Calculated properties

When SnP3O9 (P-6c2) is calculated with DFT-r2SCAN (remark: has imaginary modes; without LO-TO splitting), the highest Γ-point phonon frequency is 1182 cm^-1.